DFT results

Formula  Symmetry  Theory  Result  experiment
CaMg₂₈CoCr₂O₃₂  Fmm2, orthorhombic  DFT-HSE06  theoretical density 3.81 g cm⁻³; E_hull (compound itself excluded from the hull) 60 meV/atom  -
La₆CoIn₂  C2/m, monoclinic  DFT-r2SCAN  theoretical density 6.51 g cm⁻³; E_hull (compound itself excluded from the hull) 15 meV/atom; cohesive energy per atom 4.04 eV atom⁻¹; density of states at the Fermi level 0.92 per eV per atom  -
Ba3AlSb3  Cmce  DFT-r2SCAN  theoretical density 4.87 g cm⁻³; E_hull (compound itself excluded from the hull) -38 meV/atom; cohesive energy per atom 3.62 eV atom⁻¹  density 4.998 g/cm³ (orthorhombic, calculated from the unit cell, X-ray diffraction)
Ca2Pd6Sb  R-3m  DFT-r2SCAN  theoretical density 8.12 g cm⁻³; E_hull (compound itself excluded from the hull) 59 meV/atom; cohesive energy per atom 4.08 eV atom⁻¹; density of states at the Fermi level 0.48 per eV per atom  -